Relaxed structures from a DFT study of AlEt3 adsorbed on fluorinated rutile TiO2(110), with 5.2 terminal F and 5.2 bridging F per nm²

They can include metastable forms and reference structures, such as a clean host or a free molecule. Learned potentials proposed many of the starting structures, and made any amorphous part.

A slab (AlC6F12H27O72Ti36), relaxed in r2SCAN+rVV10 with the first 54 atoms held:
154
Lattice="10.9719 0 0 3.3121 10.4601 0 0 0 32" pbc="T T F"
H 0.694 0.504 5
H 3.074 2.247 5
H 5.455 3.991 5
H 7.835 5.734 5
H 10.216 7.477 5
H 12.597 9.221 5
H 6.2 1.511 5.433
O 2.484 1.582 5.391
O 4.865 3.325 5.391
H 8.581 3.255 5.433
H 10.962 4.998 5.433
O 7.245 5.068 5.391
H 2.371 6.741 5.433
O 9.626 6.812 5.391
H 4.751 8.485 5.433
O 12.007 8.555 5.391
H 7.132 10.228 5.433
O 3.415 10.299 5.391
O 6.676 0.872 6.001
O 9.057 2.615 6.001
O 11.438 4.358 6.001
O 2.846 6.102 6.001
O 5.227 7.845 6.001
O 7.608 9.588 6.001
Ti 0 0 7.27
Ti 5.486 0 7.27
O 9.032 0.152 7.27
O 4.321 1.591 7.27
Ti 2.381 1.743 7.27
Ti 7.867 1.743 7.27
O 11.413 1.895 7.27
O 6.701 3.335 7.27
Ti 4.761 3.487 7.27
Ti 10.247 3.487 7.27
O 2.821 3.639 7.27
O 9.082 5.078 7.27
Ti 1.656 5.23 7.27
Ti 7.142 5.23 7.27
O 5.202 5.382 7.27
O 11.463 6.821 7.27
Ti 4.037 6.973 7.27
Ti 9.523 6.973 7.27
O 7.583 7.125 7.27
O 2.871 8.565 7.27
Ti 6.417 8.717 7.27
Ti 11.903 8.717 7.27
O 9.963 8.869 7.27
O 5.252 10.308 7.27
O 6.676 0.872 8.538
O 9.057 2.615 8.538
O 11.438 4.358 8.538
O 2.846 6.102 8.538
O 5.227 7.845 8.538
O 7.608 9.588 8.538
O 2.4 1.732 9.299
O 4.785 3.475 9.293
O 7.16 5.218 9.304
O 9.545 6.963 9.298
O 11.922 8.705 9.303
O 3.337 10.449 9.295
O 8.625 0.723 10.535
Ti 1.188 0.844 10.488
Ti 6.701 0.858 10.476
O 4.76 1.005 10.547
O 11.008 2.464 10.536
Ti 3.652 2.65 10.524
Ti 9.071 2.614 10.479
O 2.413 4.205 10.534
Ti 11.462 4.341 10.48
O 4.793 5.952 10.536
Ti 2.859 6.099 10.479
O 7.174 7.697 10.537
Ti 5.249 7.828 10.476
O 9.554 9.441 10.537
Ti 7.62 9.589 10.475
O 5.691 9.721 10.549
O 7.143 2.747 10.553
Ti 6.021 4.387 10.606
O 9.524 4.488 10.551
Ti 8.38 6.114 10.586
O 11.904 6.231 10.552
Ti 10.744 7.845 10.551
O 3.311 7.975 10.552
Ti 13.102 9.571 10.642
O 0.013 0.003 11.832
O 2.4 1.733 11.848
O 4.767 3.484 11.833
O 7.161 5.226 11.845
O 9.537 6.967 11.835
O 11.92 8.711 11.842
O 6.704 0.863 12.521
O 9.083 2.602 12.529
O 11.458 4.343 12.529
O 2.865 6.081 12.528
O 5.242 7.824 12.52
O 7.629 9.576 12.517
Ti 5.49 0.02 13.696
Ti 2.386 1.751 13.685
Ti 7.87 1.762 13.714
Ti 10.235 3.522 13.719
Ti 12.618 5.253 13.719
Ti 4.025 6.992 13.712
Ti 6.415 8.726 13.69
O 9.032 0.165 13.815
O 4.368 1.56 13.784
O 11.438 1.911 13.836
O 6.736 3.3 13.812
O 2.809 3.629 13.832
O 9.117 5.04 13.806
O 5.204 5.394 13.814
O 11.501 6.787 13.805
O 7.579 7.14 13.81
O 2.908 8.528 13.805
O 9.967 8.886 13.81
O 5.28 10.261 13.779
Ti 0.009 0.024 13.9
Ti 4.758 3.498 13.901
Ti 7.133 5.244 13.938
Ti 9.523 6.995 13.903
Ti 11.908 8.735 13.937
F 6.689 0.86 15.031
F 9.078 2.603 15.037
F 11.452 4.354 15.041
F 2.867 6.085 15.037
F 5.246 7.84 15.03
F 7.616 9.593 15.022
F 2.525 1.541 15.703
F 4.76 3.48 15.678
F 7.167 5.22 15.698
F 9.535 6.966 15.668
F 11.93 8.695 15.696
F 3.334 10.447 15.676
H 11.023 2.521 16.933
H 4.905 9.525 16.969
H 7.185 8.389 17.07
H 5.148 1.856 17.177
H 5.151 0.066 17.352
Al 2.781 1.18 17.422
C 4.795 1.006 17.771
C 5.595 9.666 17.806
C 11.188 2.432 18.009
C 6.592 8.56 17.969
H 2.091 3.513 18.105
H 6.081 7.611 18.183
H 10.753 1.475 18.31
C 1.711 2.514 18.36
H 10.602 3.222 18.489
H 5.035 9.884 18.725
H 7.277 8.738 18.8
C 5.056 1.153 19.248
H 6.137 1.145 19.446
H 1.843 2.425 19.445
H 4.668 2.093 19.646
H 4.63 0.333 19.832

A slab (AlC6F12H27O72Ti36, net moment 2 μB), relaxed in r2SCAN+rVV10 with the first 54 atoms held:
154
Lattice="10.9719 0 0 3.3121 10.4601 0 0 0 32" pbc="T T F"
H 0.694 0.504 5
H 3.074 2.247 5
H 5.455 3.991 5
H 7.835 5.734 5
H 10.216 7.477 5
H 12.597 9.221 5
H 6.2 1.511 5.433
O 2.484 1.582 5.391
O 4.865 3.325 5.391
H 8.581 3.255 5.433
H 10.962 4.998 5.433
O 7.245 5.068 5.391
H 2.371 6.741 5.433
O 9.626 6.812 5.391
H 4.751 8.485 5.433
O 12.007 8.555 5.391
H 7.132 10.228 5.433
O 3.415 10.299 5.391
O 6.676 0.872 6.001
O 9.057 2.615 6.001
O 11.438 4.358 6.001
O 2.846 6.102 6.001
O 5.227 7.845 6.001
O 7.608 9.588 6.001
Ti 0 0 7.27
Ti 5.486 0 7.27
O 9.032 0.152 7.27
O 4.321 1.591 7.27
Ti 2.381 1.743 7.27
Ti 7.867 1.743 7.27
O 11.413 1.895 7.27
O 6.701 3.335 7.27
Ti 4.761 3.487 7.27
Ti 10.247 3.487 7.27
O 2.821 3.639 7.27
O 9.082 5.078 7.27
Ti 1.656 5.23 7.27
Ti 7.142 5.23 7.27
O 5.202 5.382 7.27
O 11.463 6.821 7.27
Ti 4.037 6.973 7.27
Ti 9.523 6.973 7.27
O 7.583 7.125 7.27
O 2.871 8.565 7.27
Ti 6.417 8.717 7.27
Ti 11.903 8.717 7.27
O 9.963 8.869 7.27
O 5.252 10.308 7.27
O 6.676 0.872 8.538
O 9.057 2.615 8.538
O 11.438 4.358 8.538
O 2.846 6.102 8.538
O 5.227 7.845 8.538
O 7.608 9.588 8.538
O 2.4 1.732 9.3
O 4.78 3.477 9.305
O 7.163 5.221 9.312
O 9.542 6.963 9.312
O 11.925 8.708 9.304
O 3.333 10.451 9.3
O 8.625 0.721 10.539
Ti 1.21 0.864 10.464
Ti 6.69 0.861 10.474
O 11.005 2.46 10.537
Ti 9.068 2.604 10.474
Ti 3.658 2.656 10.539
O 2.412 4.205 10.536
Ti 11.452 4.347 10.47
O 4.794 5.953 10.54
Ti 2.862 6.091 10.47
Ti 8.35 6.092 10.532
O 7.173 7.698 10.541
Ti 5.24 7.837 10.474
O 3.31 7.981 10.549
O 9.555 9.439 10.542
Ti 13.046 9.531 10.539
Ti 7.623 9.58 10.474
O 4.756 1.005 10.552
O 7.139 2.747 10.555
O 9.521 4.489 10.553
O 11.902 6.234 10.555
Ti 10.7 7.811 10.647
O 5.689 9.726 10.551
Ti 6.001 4.373 10.651
O 2.387 1.736 11.846
O 4.771 3.478 11.846
O 11.922 8.717 11.845
O 3.334 10.459 11.845
O 7.155 5.224 11.852
O 9.54 6.97 11.852
O 6.694 0.859 12.532
O 9.066 2.601 12.527
O 11.453 4.347 12.519
O 2.871 6.088 12.519
O 5.248 7.829 12.524
O 7.635 9.576 12.527
Ti 2.412 1.752 13.693
Ti 7.856 1.764 13.723
Ti 10.274 3.451 13.708
Ti 12.619 5.256 13.691
Ti 4.08 6.935 13.711
Ti 6.42 8.735 13.71
Ti 3.312 10.435 13.694
Ti 8.838 10.421 13.724
O 9.049 0.16 13.846
O 4.337 1.562 13.842
O 11.404 1.91 13.796
O 6.726 3.293 13.828
O 2.819 3.64 13.831
O 9.112 5.047 13.818
O 5.194 5.392 13.825
O 11.508 6.79 13.809
O 7.59 7.135 13.831
O 2.908 8.543 13.82
O 9.972 8.888 13.834
O 5.296 10.275 13.79
Ti 7.174 5.231 13.942
Ti 9.522 6.953 13.935
Ti 4.758 3.466 13.973
Ti 11.939 8.721 13.962
F 6.693 0.862 15.049
F 9.077 2.611 15.04
F 11.458 4.353 15.031
F 2.859 6.091 15.034
F 5.242 7.836 15.034
F 7.62 9.575 15.041
F 0.155 0.027 15.702
F 2.26 1.689 15.709
F 4.756 3.492 15.736
F 7.146 5.207 15.703
F 9.585 6.949 15.7
F 11.944 8.672 15.728
Al 1.209 0.844 16.902
H 2.256 4.039 17.038
H 12.056 6.591 17.018
H 10.796 2.981 17.101
H 5.901 9.165 17.161
H 4.247 0.624 17.399
H 9.152 1.067 17.417
C 2.335 4.984 17.56
C 11.021 2.151 17.782
H 3.33 5.311 17.837
H 11.205 5.261 17.783
C 12.139 5.821 17.806
C 5.685 10.024 17.805
C 3.692 0.219 18.25
C 9.702 1.511 18.251
H 11.533 2.608 18.638
H 9.034 2.233 18.728
H 12.228 6.389 18.736
H 5.171 9.604 18.679
H 7.667 9.976 18.76
H 3.519 1.052 18.939
H 9.878 0.711 18.976

A slab (AlC6F12H27O72Ti36, net moment 0.6 μB), relaxed in r2SCAN+rVV10 with the first 54 atoms held:
154
Lattice="10.9719 0 0 3.3121 10.4601 0 0 0 32" pbc="T T F"
H 0.694 0.504 5
H 3.074 2.247 5
H 5.455 3.991 5
H 7.835 5.734 5
H 10.216 7.477 5
H 12.597 9.221 5
H 6.2 1.511 5.433
O 2.484 1.582 5.391
O 4.865 3.325 5.391
H 8.581 3.255 5.433
H 10.962 4.998 5.433
O 7.245 5.068 5.391
H 2.371 6.741 5.433
O 9.626 6.812 5.391
H 4.751 8.485 5.433
O 12.007 8.555 5.391
H 7.132 10.228 5.433
O 3.415 10.299 5.391
O 6.676 0.872 6.001
O 9.057 2.615 6.001
O 11.438 4.358 6.001
O 2.846 6.102 6.001
O 5.227 7.845 6.001
O 7.608 9.588 6.001
Ti 0 0 7.27
Ti 5.486 0 7.27
O 9.032 0.152 7.27
O 4.321 1.591 7.27
Ti 2.381 1.743 7.27
Ti 7.867 1.743 7.27
O 11.413 1.895 7.27
O 6.701 3.335 7.27
Ti 4.761 3.487 7.27
Ti 10.247 3.487 7.27
O 2.821 3.639 7.27
O 9.082 5.078 7.27
Ti 1.656 5.23 7.27
Ti 7.142 5.23 7.27
O 5.202 5.382 7.27
O 11.463 6.821 7.27
Ti 4.037 6.973 7.27
Ti 9.523 6.973 7.27
O 7.583 7.125 7.27
O 2.871 8.565 7.27
Ti 6.417 8.717 7.27
Ti 11.903 8.717 7.27
O 9.963 8.869 7.27
O 5.252 10.308 7.27
O 6.676 0.872 8.538
O 9.057 2.615 8.538
O 11.438 4.358 8.538
O 2.846 6.102 8.538
O 5.227 7.845 8.538
O 7.608 9.588 8.538
O 2.401 1.734 9.301
O 4.78 3.476 9.301
O 7.161 5.22 9.305
O 9.543 6.965 9.311
O 11.922 8.708 9.311
O 3.333 10.452 9.304
O 8.623 0.723 10.543
Ti 1.143 0.815 10.537
Ti 6.69 0.863 10.474
O 4.756 1.008 10.55
O 11.006 2.465 10.539
Ti 3.592 2.607 10.466
Ti 9.07 2.606 10.472
O 2.415 4.204 10.539
Ti 11.45 4.347 10.473
Ti 6.038 4.4 10.541
O 4.793 5.949 10.538
Ti 2.861 6.09 10.471
O 7.173 7.696 10.542
Ti 5.239 7.837 10.469
Ti 10.73 7.834 10.533
O 9.553 9.441 10.542
Ti 7.621 9.579 10.471
O 5.691 9.724 10.549
O 7.136 2.749 10.55
O 9.52 4.49 10.553
Ti 8.381 6.117 10.649
O 11.902 6.233 10.552
O 3.31 7.978 10.553
Ti 13.078 9.555 10.646
O 0.019 0 11.845
O 2.403 1.74 11.848
O 4.768 3.476 11.847
O 7.152 5.221 11.845
O 9.537 6.968 11.851
O 11.921 8.711 11.85
O 6.697 0.862 12.527
O 9.074 2.606 12.529
O 11.447 4.348 12.526
O 2.864 6.093 12.522
O 5.246 7.835 12.523
O 7.625 9.573 12.526
Ti 5.481 0.023 13.716
Ti 2.376 1.729 13.695
Ti 7.903 1.708 13.715
Ti 4.79 3.5 13.697
Ti 10.234 3.515 13.719
Ti 1.679 5.207 13.709
Ti 4.024 7.001 13.705
Ti 6.457 8.678 13.704
O 9.034 0.172 13.818
O 4.359 1.554 13.792
O 11.43 1.908 13.835
O 6.719 3.306 13.837
O 2.815 3.655 13.798
O 9.108 5.038 13.822
O 5.199 5.38 13.832
O 11.493 6.793 13.82
O 7.575 7.137 13.821
O 2.917 8.538 13.815
O 9.968 8.879 13.829
O 5.285 10.288 13.838
Ti 9.551 6.982 13.941
Ti 11.9 8.704 13.938
Ti 0.033 0.01 13.951
Ti 7.137 5.21 13.974
F 6.691 0.861 15.039
F 9.075 2.603 15.042
F 11.456 4.351 15.038
F 2.863 6.101 15.03
F 5.246 7.824 15.032
F 7.619 9.583 15.04
F 10.97 0.002 15.72
F 2.52 1.795 15.714
F 4.66 3.397 15.707
F 7.154 5.229 15.731
F 9.526 6.95 15.7
F 11.952 8.71 15.699
Al 3.58 2.618 16.912
H 5.547 9.531 16.902
H 2.324 4.821 17.068
H 5.613 1.195 17.408
H 11.529 3.028 17.542
H 4.261 8.548 17.506
H 4.181 0.271 17.739
C 2.503 4.004 17.775
C 5.086 9.187 17.841
C 4.623 1.264 17.875
H 0.452 0.459 18.206
C 1.16 3.501 18.323
H 5.823 8.597 18.383
H 3.084 4.456 18.589
C 4.592 10.338 18.59
H 11.527 4.308 18.747
H 1.301 2.76 19.115
C 4.787 1.562 19.373
H 1.737 0.194 19.518
H 5.306 2.51 19.539
H 5.362 0.789 19.89
H 3.822 1.644 19.881

A slab (AlC6F12H27O72Ti36, net moment 1 μB), relaxed in r2SCAN+rVV10 with the first 54 atoms held:
154
Lattice="10.9719 0 0 3.3121 10.4601 0 0 0 32" pbc="T T F"
H 0.694 0.504 5
H 3.074 2.247 5
H 5.455 3.991 5
H 7.835 5.734 5
H 10.216 7.477 5
H 12.597 9.221 5
H 6.2 1.511 5.433
O 2.484 1.582 5.391
O 4.865 3.325 5.391
H 8.581 3.255 5.433
H 10.962 4.998 5.433
O 7.245 5.068 5.391
H 2.371 6.741 5.433
O 9.626 6.812 5.391
H 4.751 8.485 5.433
O 12.007 8.555 5.391
H 7.132 10.228 5.433
O 3.415 10.299 5.391
O 6.676 0.872 6.001
O 9.057 2.615 6.001
O 11.438 4.358 6.001
O 2.846 6.102 6.001
O 5.227 7.845 6.001
O 7.608 9.588 6.001
Ti 0 0 7.27
Ti 5.486 0 7.27
O 9.032 0.152 7.27
O 4.321 1.591 7.27
Ti 2.381 1.743 7.27
Ti 7.867 1.743 7.27
O 11.413 1.895 7.27
O 6.701 3.335 7.27
Ti 4.761 3.487 7.27
Ti 10.247 3.487 7.27
O 2.821 3.639 7.27
O 9.082 5.078 7.27
Ti 1.656 5.23 7.27
Ti 7.142 5.23 7.27
O 5.202 5.382 7.27
O 11.463 6.821 7.27
Ti 4.037 6.973 7.27
Ti 9.523 6.973 7.27
O 7.583 7.125 7.27
O 2.871 8.565 7.27
Ti 6.417 8.717 7.27
Ti 11.903 8.717 7.27
O 9.963 8.869 7.27
O 5.252 10.308 7.27
O 6.676 0.872 8.538
O 9.057 2.615 8.538
O 11.438 4.358 8.538
O 2.846 6.102 8.538
O 5.227 7.845 8.538
O 7.608 9.588 8.538
O 2.403 1.722 9.306
O 4.789 3.471 9.305
O 7.169 5.215 9.309
O 9.548 6.956 9.318
O 11.929 8.7 9.319
O 3.335 10.443 9.31
Ti 3.596 2.599 10.442
O 8.626 0.717 10.542
Ti 1.128 0.801 10.534
Ti 6.694 0.856 10.469
O 11.008 2.456 10.531
Ti 9.069 2.605 10.467
O 2.421 4.196 10.513
Ti 11.459 4.335 10.46
Ti 6.054 4.409 10.533
O 4.8 5.944 10.531
Ti 2.87 6.08 10.459
O 7.177 7.69 10.541
Ti 5.241 7.837 10.466
Ti 10.74 7.827 10.528
O 9.557 9.435 10.538
Ti 7.627 9.571 10.469
O 4.756 1.007 10.562
O 7.135 2.746 10.562
O 9.528 4.487 10.572
O 11.908 6.224 10.572
O 3.311 7.969 10.572
O 5.693 9.725 10.563
Ti 8.393 6.118 10.662
Ti 13.076 9.547 10.665
O 7.152 5.217 11.849
O 2.398 1.778 11.865
O 4.738 3.486 11.861
O 9.541 6.968 11.858
O 11.918 8.706 11.858
O 3.337 10.456 11.851
O 6.711 0.846 12.526
O 9.09 2.58 12.53
O 11.506 4.298 12.534
O 2.893 6.026 12.532
O 5.262 7.814 12.53
O 7.633 9.555 12.526
Ti 2.387 1.644 13.671
Ti 7.916 1.684 13.714
Ti 4.874 3.456 13.668
Ti 10.262 3.462 13.724
Ti 12.608 5.27 13.685
Ti 4.067 6.96 13.721
Ti 6.47 8.661 13.716
Ti 8.819 10.444 13.717
O 9.047 0.153 13.842
O 4.357 1.546 13.795
O 6.741 3.28 13.827
O 9.132 5.02 13.808
O 11.509 6.769 13.805
O 7.587 7.119 13.84
O 2.925 8.509 13.806
O 9.973 8.872 13.834
O 5.309 10.269 13.84
O 11.438 1.888 13.859
O 5.212 5.36 13.86
Ti 9.539 6.963 13.946
Ti 11.922 8.706 13.949
Ti 7.178 5.203 13.987
Ti 3.341 10.426 13.986
O 2.836 3.647 14.154
F 6.697 0.856 15.038
F 9.082 2.591 15.044
F 5.252 7.815 15.043
F 7.64 9.56 15.034
F 11.449 4.347 15.054
F 2.86 6.105 15.05
F 7.185 5.185 15.742
F 9.568 6.926 15.704
F 11.949 8.662 15.706
F 3.35 10.411 15.741
F 2.475 1.774 15.778
F 4.749 3.363 15.76
Al 3.031 3.401 16.023
H 4.626 0.845 16.928
H 5.768 9.841 16.878
H 1.603 5.018 17.34
H 8.877 9.013 17.334
H 3.942 6.023 17.443
H 10.137 10.228 17.496
C 2.475 4.4 17.572
H 6.659 8.574 17.729
C 6.064 9.48 17.864
C 9.199 9.872 17.924
C 4.833 0.514 17.953
C 3.604 5.268 18.155
H 2.126 3.682 18.325
H 4.476 4.671 18.428
H 5.152 9.2 18.394
H 5.24 1.385 18.479
C 3.522 0.097 18.62
H 2.878 0.977 18.732
H 9.41 9.515 18.935
H 3.273 5.796 19.052
H 7.052 10.211 19.637

A slab (AlC6F12H27O72Ti36, net moment 0.9 μB), relaxed in r2SCAN+rVV10 with the first 54 atoms held:
154
Lattice="10.9719 0 0 3.3121 10.4601 0 0 0 32" pbc="T T F"
H 0.694 0.504 5
H 3.074 2.247 5
H 5.455 3.991 5
H 7.835 5.734 5
H 10.216 7.477 5
H 12.597 9.221 5
H 6.2 1.511 5.433
O 2.484 1.582 5.391
O 4.865 3.325 5.391
H 8.581 3.255 5.433
H 10.962 4.998 5.433
O 7.245 5.068 5.391
H 2.371 6.741 5.433
O 9.626 6.812 5.391
H 4.751 8.485 5.433
O 12.007 8.555 5.391
H 7.132 10.228 5.433
O 3.415 10.299 5.391
O 6.676 0.872 6.001
O 9.057 2.615 6.001
O 11.438 4.358 6.001
O 2.846 6.102 6.001
O 5.227 7.845 6.001
O 7.608 9.588 6.001
Ti 0 0 7.27
Ti 5.486 0 7.27
O 9.032 0.152 7.27
O 4.321 1.591 7.27
Ti 2.381 1.743 7.27
Ti 7.867 1.743 7.27
O 11.413 1.895 7.27
O 6.701 3.335 7.27
Ti 4.761 3.487 7.27
Ti 10.247 3.487 7.27
O 2.821 3.639 7.27
O 9.082 5.078 7.27
Ti 1.656 5.23 7.27
Ti 7.142 5.23 7.27
O 5.202 5.382 7.27
O 11.463 6.821 7.27
Ti 4.037 6.973 7.27
Ti 9.523 6.973 7.27
O 7.583 7.125 7.27
O 2.871 8.565 7.27
Ti 6.417 8.717 7.27
Ti 11.903 8.717 7.27
O 9.963 8.869 7.27
O 5.252 10.308 7.27
O 6.676 0.872 8.538
O 9.057 2.615 8.538
O 11.438 4.358 8.538
O 2.846 6.102 8.538
O 5.227 7.845 8.538
O 7.608 9.588 8.538
O 2.401 1.735 9.291
O 4.784 3.478 9.291
O 7.164 5.224 9.289
O 9.544 6.965 9.291
O 11.925 8.71 9.292
O 3.335 10.452 9.291
O 8.619 0.723 10.538
Ti 6.681 0.857 10.48
O 4.759 1 10.544
O 11.001 2.467 10.537
Ti 9.062 2.601 10.481
O 7.14 2.743 10.547
O 2.409 4.21 10.536
Ti 11.443 4.344 10.482
O 9.522 4.487 10.546
O 4.789 5.953 10.536
Ti 2.851 6.087 10.482
O 11.902 6.23 10.546
O 7.17 7.697 10.541
Ti 5.23 7.83 10.475
O 3.31 7.973 10.544
O 9.55 9.44 10.535
Ti 7.614 9.575 10.477
O 5.692 9.716 10.549
Ti 1.163 0.83 10.566
Ti 3.544 2.574 10.577
Ti 5.92 4.313 10.576
Ti 8.306 6.062 10.559
Ti 10.689 7.806 10.578
Ti 13.064 9.545 10.577
O 2.402 1.734 11.834
O 4.777 3.477 11.833
O 7.161 5.218 11.826
O 9.54 6.97 11.833
O 11.921 8.705 11.834
O 3.33 10.452 11.831
O 6.686 0.854 12.526
O 9.076 2.604 12.521
O 11.459 4.349 12.525
O 2.862 6.091 12.529
O 5.23 7.83 12.52
O 7.631 9.586 12.527
Ti 7.93 1.674 13.701
Ti 10.311 3.413 13.707
Ti 1.714 5.156 13.71
Ti 4.091 6.895 13.715
Ti 6.473 8.639 13.669
Ti 8.863 10.395 13.715
O 9.027 0.165 13.774
O 4.359 1.552 13.828
O 11.415 1.915 13.773
O 6.734 3.293 13.797
O 2.823 3.655 13.785
O 9.125 5.045 13.8
O 5.202 5.398 13.783
O 11.497 6.786 13.819
O 7.576 7.137 13.765
O 2.908 8.528 13.821
O 9.963 8.889 13.79
O 5.289 10.27 13.813
Ti 2.429 1.684 13.89
Ti 4.813 3.426 13.907
Ti 7.198 5.165 13.867
Ti 9.575 6.911 13.88
Ti 11.952 8.66 13.911
Ti 3.363 10.396 13.882
F 6.707 0.857 15.025
F 9.075 2.6 15.022
F 11.456 4.342 15.028
F 2.869 6.087 15.035
F 5.265 7.827 15.029
F 7.611 9.54 15.047
F 10.947 0.057 15.645
F 7.155 5.235 15.636
F 2.372 1.773 15.657
F 4.761 3.531 15.668
F 9.479 7.028 15.652
F 11.895 8.748 15.673
H 5.489 10.118 16.805
H 4.707 1.184 16.914
H 9.562 9.551 17.079
H 5.516 6.061 17.412
H 4.08 8.078 17.384
H 8.042 6.474 17.494
H 6.243 1.514 17.697
C 5.321 0.934 17.782
C 5.507 9.661 17.801
Al 7.297 8.784 17.871
C 8.903 9.885 17.891
H 3.364 9.543 18.023
C 4.24 8.89 18.096
C 6.09 6.008 18.338
C 7.356 6.833 18.269
H 2.353 0.026 18.511
H 6.322 4.947 18.49
H 4.782 1.308 18.657
H 9.475 9.67 18.803
H 4.243 8.459 19.099
H 5.44 6.318 19.159
H 7.907 6.83 19.221

The free adsorbate (AlC6H15), relaxed in r2SCAN+rVV10:
22
AlC6H15
Al 0.444 -0.003 0.001
C -2.579 0.172 0.09
C -1.274 0.932 -0.171
H -3.462 0.805 -0.038
H -2.692 -0.679 -0.584
H -2.616 -0.227 1.107
H -1.22 1.817 0.479
H -1.294 1.364 -1.183
C -0.59 -2.84 0.217
C 0.641 -1.932 0.317
H -1.046 -2.791 -0.775
H -0.349 -3.889 0.408
H -1.363 -2.551 0.931
H 1.099 -2.042 1.311
H 1.424 -2.289 -0.366
C 1.895 2.586 -0.283
C 2.083 1.068 -0.166
H 1.272 2.849 -1.14
H 1.401 2.998 0.6
H 2.843 3.119 -0.397
H 2.743 0.836 0.681
H 2.639 0.696 -1.038
